Calculated properties

pristine α-Al2O3(1-102), ordered monolayer of the amine C10H6F17N (R-NH2 → RNH2*, R = 1H,1H,2H,2H-perfluorodecyl) | BEEF-vdW on rev-vdW-DF2 geometries (remark: this kind of calculation missed its lab check) | energetically most favorable coverage on a per-molecule basis (out of 2.05, 2.74 and 3.08): 2.74 molecules/nm²
attack of H2O2 on the oxidized niobium nitride surface model NbO(OH)2-NHNbO(OH)2 in water that cleaves Nb–N and leaves O–O intact, microsolvated by 3 extra waters, 1 mol/L etchant, metal binds the entering ligand first | ωB97M-V/SMD//B3LYP-D4 (remark: this method missed its lab check; the change with temperature is unreliable; the metal has fewer neighbors than in many solids, so may react far more easily than its film; the metal may hold too few waters; ωB97M-V's barriers on metals are below measured ones; forms with a further bridge, which can be much lower, were left out) | maximum Gibbs energy rise from the reactants or any minimum to a later transition state at 80 °C: 7.3 kJ mol⁻¹ | log10 of the Eyring rate constant per bond (s⁻¹) at 80 °C and 1 M etchant: 11.8
clean Pd(111), surface Pd atom (bonded to 9 Pd, and to Ga of the adsorbate; level with the adsorbate-free surface's top heavy atom; one of 3 alike) beside reacted GaEt3 (split into C2H5Ga (on Pd) and 2 × C2H5 (on Pd)), adsorbed at a surface density of 0.95 × 10¹⁴ per cm² | r²SCAN ΔSCF on r²SCAN+rVV10 geometries (remark: its lab check passed, but had no case like this; other products may be lower) | Pd 3d5/2 binding energy (referenced to the Fermi level, calibrated to one measured line): 335.43 eV | Pd 3d5/2 binding energy shift relative to the substrate peak: 0.35 eV | initial-state Pd 3d5/2 chemical shift referenced to the substrate signal: -0.08 eV | final-state contribution to the Pd 3d5/2 core-level shift relative to the substrate peak: 0.43 eV
amorphous SiO2 surface with 4.1 OH groups per nm², band of the Si-O stretch of OH bonded to Si (2 modes per cell) at the reacting site after the step O-H* + Si(nPr)(OMe)3 → O-Si(nPr)(OMe)2* + MeOH, lateral cell size 1.5 nm² | rev-vdW-DF2 (remark: not checked against measurements; one small patch, and a learned potential made the glass; the product may have lower forms; less sure, as it couples to atoms that were held) | out-of-plane IR intensity per cell: 87 km/mol